Computed values

monoclinic In3Se2S2(201) slab in C2/m | DFT (r2SCAN) | work function: 4.14 eV
trigonal ZnSc9N10(01-17) slab in P-3m1 | DFT (r2SCAN) | work function: 4.37 eV
hexagonal AcIn3(10-12) slab in P63/mmc | r2SCAN+rVV10 | work function: 3.47 eV
Mn4FeGe3 in P-31m, (11-22) surface | DFT (r2SCAN) | work function: 4.32 eV
tetragonal FePd(103) slab in P4/nmm | DFT (r2SCAN) | work function: 4.48 eV
hexagonal ZrTa3NbN6(11-22) slab in P6322 | DFT (r2SCAN) | work function: 4.04 eV
Ac5InTe4 in I4/m, (110) surface | r2SCAN+rVV10 | work function: 2.61 eV
orthorhombic Co2NiB(210) slab in Pnma | DFT (r2SCAN) | work function: 4.60 eV
Pd2Ga2Al in P-3m1, (01-11) surface | DFT (r2SCAN) | work function: 4.49 eV
OsSi7 in R-3, (41-50) surface | DFT (r2SCAN) | work function: 4.77 eV
tetragonal Sc2SbO2(102) slab in I4/mmm | DFT (r2SCAN) | work function: 3.74 eV
tetragonal Mo5Si3(100) slab | DFT (r2SCAN) | work function: 4.07 eV